Simulation summary

Compound	Case	Method	Result
gaseous CoFCl(tmeda)	name: chlorofluoro(tetramethylethylenediamine)cobalt	ωB97M-V//ωB97X-D3(BJ)	ΔE_relax (cation, neutral geometry → cation geometry) -0.38 eV
gaseous LaCp2(SH)	name: bis(cyclopentadienyl)(sulfanyl)lanthanum	ωB97M-V//ωB97X-D3(BJ)	ΔE_relax (cation, neutral geometry → cation geometry) -0.72 eV; anion relaxation energy (E_relaxed − E_neutral geometry) -0.11 eV